Within SevenNet-0 (machine-learned potential), Ga₂AlAs₃ (Imm2) (+0.8% uniaxial strain along [010]) is found to have a strain-induced change in total energy of 0.359 meV atom⁻¹ and a uniaxial tensile stress (negative in compression) of 0.612 GPa. GeBr₄ (P4̄3m) (+3% biaxial strain in the (001) plane) was studied in r2SCAN+D3(BJ), where its strain-induced change in total energy equals 1.626 meV atom⁻¹ and its average in-plane stress (tensile positive) equals 0.268 GPa. HfTi₂IrSi₄ (Pm) (+2.4% biaxial strain in the (001) plane) was studied in MACE-MPA-0 (machine-learned potential), where its strain-induced change in total energy equals 9.067 meV atom⁻¹ and its average in-plane stress (tensile positive) equals 3.910 GPa. Within GFN1-xTB (tight binding), TiO₂(B) (C2/m) (-3% biaxial strain in the (001) plane) is found to have a strain-induced change in total energy of 19.28 meV atom⁻¹ and an average in-plane stress (tensile positive) of -10.21 GPa. ordered Zn₀.₂₅Cd₀.₇₅Te (P4̄3m) (-3.6% uniaxial strain along [110]) was studied in DFT (LDA), where its strain-induced change in total energy equals 6.731 meV atom⁻¹ and its uniaxial tensile stress (negative in compression) equals -1.821 GPa. Sc₂InN₃ (P3̄m1) (+2% biaxial strain in the (10-10) plane) was studied in PET-OMAD-S (machine-learned potential), where its strain-induced change in total energy equals 10.96 meV atom⁻¹ and its average in-plane stress (tensile positive) equals 7.338 GPa. Cu₂In₂S₃Se (C2) (+1% uniaxial strain along [010]) was studied in DFT (PBEsol), where its strain-induced change in total energy equals 0.288 meV atom⁻¹ and its uniaxial tensile stress (negative in compression) equals 0.427 GPa. TiTaSi₄ (F222) (-3% biaxial strain in the (001) plane) was studied in SevenNet-l3i5 (machine-learned potential), where its strain-induced change in total energy equals 23.49 meV atom⁻¹ and its average in-plane stress (tensile positive) equals -8.977 GPa.